Computed values

* Cl-terminated Si(100)-(2×1) (one Cl per dimer atom), one impact of a neutral 15 eV Ar atom, incident along the normal, aimed at a point 0.1 Å from the highest Si atom, on a line that passes 0.75 Å from Cl 1.9 Å above the top and 0.10 Å from Si at the top, slab at 0 K, depths below the host's highest atom, negative above it: r²SCAN molecular dynamics (remark: one trajectory, not a mean) ΔPE at 58 fs 3.60 eV, ΔPE at 99.9 fs 8.79 eV, ΔPE at 183.9 fs 10.38 eV, ΔPE at 267.9 fs 8.49 eV, ΔPE at 351.9 fs 8.31 eV, ΔPE at 435.9 fs 8.07 eV
* clean (111) surface of platinum, one impact of a neutral 14.3 eV Xe atom, incident at 45° from the normal, on a line that passes 0.92 Å from Pt at the top and 1.05 Å from Pt at the top, slab at 0 K, depths below the host's highest atom, negative above it: r²SCAN molecular dynamics (remark: one trajectory, not a mean) ΔPE at 87.2 fs 6.79 eV, ΔPE at 94.9 fs 4.92 eV, ΔPE at 139.2 fs 4.02 eV, ΔPE at 180.9 fs 4.67 eV, ΔPE at 201.6 fs 4.07 eV, ΔPE at 243.4 fs 4.38 eV
* clean (100) surface of tungsten, one impact of a neutral 8 eV He atom, incident along the normal, on a line that passes 1.65 Å from W at the top and 1.80 Å from W at the top, slab at 0 K, depths below the host's highest atom, negative above it: r²SCAN molecular dynamics (remark: one trajectory, not a mean) ΔPE at 89.6 fs 0.47 eV